Task: estimate the r²SCAN result for a two-dimensional (2D) nanosheet of Mo$_{2}$NbTaS$_{8}$ (remark: doubtful: it includes the strain energy of another functional's geometry).
Answer: mixing enthalpy ΔH$_{mix}$ with respect to NbMoS$_{4}$ and TaMoS$_{4}$ in the same 2D structure -0.382 meV atom⁻¹